Computed values

With PBEsol on HSE06 geometries, we obtain for the La–Cl complex (LaZr–ClO) in monoclinic ZrO₂ (charge -1, spin 1/2, on the O site with 3 Zr at a mean 2.09 Å, about C1 symmetry, nucleus: Zr with 7 O at 2.05 to 2.28 Å, 5.57 Å from the atom with the most spin) (remark: hardly checked against measurements for such a metal; much of the isotropic part may be the PAW potential's error; the isotropic part is numerically unsure by about 3 MHz; the orbital term is left out, and may be large; the isotropic part lacks core polarization) a ⁹¹Zr isotropic hyperfine coupling constant of -7.23 MHz.
Calculations on W on Hf's site next to interstitial H in HfZrO4 [Pc] (polar orthorhombic phase, Hf and Zr in alternate (001) planes, charge -2, spin 1/2, about C1 symmetry, nucleus: Zr with 7 O at 2.05 to 2.22 Å, 3.44 Å from the atom with the most spin) with r2SCAN on HSE06 geometries (remark: hardly checked against measurements for such a metal; the isotropic part is numerically unsure by about 3 MHz; the isotropic part lacks core polarization; in a test radical the isotropic part was over 25% off the all-electron value) yield a ⁹¹Zr isotropic hyperfine coupling constant of -9.36 MHz.